Calculated properties

Compound & Case & Method & Remark & Result \\
\hline
amorphous In-Ga-O with In:Ga = 3:1 & O atom (bonded to 4 In; 3.28 Å from the defect) at an O vacancy holding one H (charge +1; as H on metal; the missing O was bonded to 4 In; nearest metals In at 2.2 Å, In at 2.3 Å, In at 2.3 Å, In at 2.4 Å and In at 3.6 Å) & HSE06 on r2SCAN geometries & such values missed their lab check; a learned potential made the glass & ¹⁷O quadrupole coupling C_Q (eQV_zz/h) -2.99 MHz \\
amorphous Ga-Zn-O with Ga:Zn = 5:1 & O atom (bonded to 2 Ga and 1 Zn at 1.79 to 1.97 Å) (the higher in coupling of 2 such), non-defective cell, melt-quench realization 3 & HSE06 on r2SCAN geometries & such values missed their lab check; a learned potential made the glass & ¹⁷O quadrupole coupling C_Q (eQV_zz/h) 5.74 MHz \\
amorphous In-Ga-O with In:Ga = 1:1 & O atom (bonded to 2 In and 2 Ga; 2.81 Å from the defect) at interstitial H (charge -1; as H on metal; nearest metals Ga at 1.5 Å, Ga at 1.7 Å, Ga at 2.9 Å, In at 3.0 Å and In at 3.3 Å) & DFT-r2SCAN & such values missed their lab check; a learned potential made the glass; usually not the lowest form at this charge & ¹⁷O quadrupole coupling C_Q (eQV_zz/h) 2.56 MHz; electric field gradient asymmetry parameter 0.82 \\
amorphous Ga-Zn-O with Ga:Zn = 1:2 & O atom (bonded to 1 Ga and 3 Zn; 3.00 Å from the defect) at interstitial H (charge -1; as a hydroxyl; nearest metals Zn at 2.4 Å, Zn at 2.4 Å, Ga at 2.5 Å, Zn at 2.9 Å and Zn at 3.1 Å) & DFT-r2SCAN & such values missed their lab check; a learned potential made the glass; metals trap two of the electrons, and in HSE06 such forms are almost never as stable as charge +1; includes a lasting rearrangement of the glass & ¹⁷O quadrupole coupling C_Q (eQV_zz/h) 3.34 MHz; electric field gradient asymmetry parameter 0.78 \\